Formula; Symmetry; System; Method; Remark; Result
SiO₂ on (11̄00)-oriented GaN; -; "Ga atom (bonded to 3 N at 1.99 to 2.02 Å; 0.0 Å from the defect's centre; 0.6 Å into the GaN from the interface) at a Ga dangling bond (backed by three N) (charge 0; spin moment 1 μB; 0.6 Å into the GaN from the interface) in a stack"; r²SCAN ΔSCF on HSE06 geometries; "atoms' shifts narrowly missed their lab check; one small model of the interface; the mean of any spin-split line"; XPS binding-energy shift of Ga 2p from the same atom's defect-free value 0.12 eV
pristine AlN (101̄0) facet; -; "surface Al atom (bonded to 3 N, and to F of the adsorbate; 0.1 Å below the adsorbate-free surface's top heavy atom) beside intact adsorbed hexafluorobutadiene, surface coverage 1.08 nm⁻²"; r²SCAN+rVV10; at best metastable, as a reacted form is lower; "shortest Al-N bond distance 1.78 Å; largest bonded Al–N distance 1.86 Å; Al–F bond length to the adsorbate 1.95 Å"
α-Al₂O₃; R3̄c; pair made of a Mg atom occupying an Al lattice site and an Y atom occupying an Al lattice site (Mg_Al–Y_Al), most stable geometry for each charge state; DD-r²SCAN; not checked against measurements; Ω_rel at q = 0 17.0 Å3
Cu₃Al; Pmmn; free-standing [001] nanowire (d = 0.49 nm), repeat unit Al₂Cu₅ (7 atoms), axes chosen so that a is shorter than b; RPBE on rescaled r²SCAN geometries; "this method missed its lab check on elements' work functions; partly reconstructed from the ideal cut; run without spin, though it may be magnetic"; work function 4.06 eV
a-Al₂O₃-coated a-InGa₃Zn₂O₈; -; model's 2 O atoms bonded to two Al and one In in the amorphous Al2O3 in a stack; PBEsol on HSE06 geometries; "atoms' shifts narrowly missed their lab check; one small model of the interface"; "mean initial-state ΔBE(O 1s) relative to the a-Al₂O₃ interior average 0.21 eV; lowest initial-state contribution to the oxygen 1s chemical shift from the mean peak position inside the amorphous Al₂O₃ 0.18 eV; highest initial-state O 1s binding energy shift with respect to the average inside the a-Al₂O₃ 0.25 eV"
CHOH adsorbed on the Rh(111) surface with 1.9 preadsorbed EtCp ligands per nm²; -; slab cell with a surface area of 1.57 nm²; r²SCAN+rVV10//rev-vdW-DF2; "the same calculation in rev-vdW-DF2 missed its lab check on clean surfaces; the slab's lower magnetic state isn't used"; formation energy (gas-phase references: CH₄, H₂O, H₂) 1.39 eV
monoclinic HfO2; P21/c; Rh on Hf's site, charge -2, spin 1/2, about C1 symmetry, nucleus: O with 2 Hf at 1.99 to 2.09 Å and 1 Rh at 2.02 Å, 2.02 Å from the atom with the most spin; r²SCAN on HSE06 geometries; -; "¹⁷O nuclear quadrupole coupling e²Qq/h -3.35 MHz; spin density integrated over the atom's Voronoi cell -0.005 electrons"
Co(CH₂CHCH₂)(CO)₃ adsorbed on (100)-oriented CoSi with Co/Si termination after predeposition of 14.1 Si atoms/nm²; -; slab cell with a surface area of 1.56 nm²; optB88-vdW//rev-vdW-DF2; "the same calculation in rev-vdW-DF2 missed its lab check on clean surfaces; the surface itself rearranges; an adsorbed state may be short-lived"; shift in adsorption energy vs. the clean surface (positive if weaker) 0.94 eV